First-principles data

Within DD-PBE0 on HSE06 geometries, a Ta$_{i}$ center in Si (charge +1, spin 1, about C3v symmetry, nucleus: Si with 4 Si at 2.34 to 2.46 Å and 1 Ta at 2.81 Å, 2.81 Å from the atom with the most spin, mean of 3 alike) (remark: the ground state is unsure; sensitive to the k-mesh) is found to have a Voronoi atomic spin population ρ of 0.059 electrons.